β-Ga2O3 (space group C2/m), Al on Ga's site next to interstitial O, charge +1, spin 1/2, on the Ga site with 6 O at a mean 2.00 Å, about C1 symmetry, nucleus: Al with 6 O at 1.84 to 1.98 Å, part of the defect, 1.91 Å from the atom with the most spin | PBEsol on HSE06 geometries | e²qQ/h of ²⁷Al: -2.73 MHz | spin density integrated over the atom's Voronoi cell: 0.001 electrons
sapphire (aluminum(III) oxide), oxygen vacancy defect complexed with the hydrogen interstitial, charge 0, spin 1/2, about C1 symmetry, nucleus: Al with 1 H at 1.65 Å and 5 O at 1.85 to 2.00 Å, 3.43 Å from the atom with the most spin | DFT-HSE06 (remark: this charge is never the stable one) | e²qQ/h of ²⁷Al: -6.05 MHz | asymmetry parameter of the electric-field-gradient (EFG) tensor: 0.50 | spin density integrated over the atom's Voronoi cell: 0.044 electrons | spin-up minus spin-down s occupation in the atom's PAW sphere: 0.026 electrons | PAW-sphere p spin population of the atom: 0.025 electrons | d contribution to the site's PAW-sphere spin magnetisation: 0.008 electrons